Computed values

lutetium platinum telluride Lu5PtTe4 (C2/m, #12) | r2SCAN+rVV10 | net spin moment: 0.00 μB per atom
Nb-Rh-In compound Nb6RhIn (Pm-3, #200) | r²SCAN | atomic volume: 17.8 Å^3/atom
Hf3HgN (Cmcm) | r2SCAN+rVV10 | ΔEf: -0.98 eV atom⁻¹
SrZr(BO3)2 (R-3, #148) | r²SCAN | net spin moment: 0.00 μB per atom
Lu-Sc-Ru compound LuSc2Ru (I-42m, #121) | r²SCAN | Fermi speed: 1.69 10⁵ m/s
Cs3GaWO6 (P-1) | r²SCAN | ΔEf: -2.19 eV atom⁻¹
calcium palladium phosphide CaPdP (P-6m2, #187), wavelength: 800, thickness: 10 | PBEsol | CIELAB b*: -1 | C*ab: 2 | total solar absorptance of a smooth, flat surface: 47 % | visible light transmittance of a film 10 nm thick: 49 % | hyperbolic window width ΔE: 0.43 eV | difference in %R between polarizations (λ = 800 nm): 36 points
Ca6Ge2Se3S5 (R3m) | HSE06 | ΔEf: -1.76 eV atom⁻¹